Computed values

Cd4S2SeTe (space group I-42m) by DFT (PBEsol) => compression modulus 53 GPa
orthorhombic Au3NbSe2Te2 (space group #35) by rSCAN => theoretical band-gap energy 1.0 eV
monoclinic Cu5Ag (space group #10) by DFT (PBEsol) => average volume per atom 12 A^3/atom
orthorhombic SnPbSi2O8 (space group #65) by PET-OMat-S (machine-learned potential) => compression modulus 201 GPa